First-principles data

Formula, Space group, Functional, Cell volume per atom [Å³ per atom]
Ti3RuPd4, #123, r2SCAN meta-GGA, 15.0
CuGeAsTe, #160, r2SCAN meta-GGA, 24.6
Sr4BiV6MoO22, #1, r2SCAN meta-GGA, 13.9
La3Ru, #62, r2SCAN meta-GGA, 31.1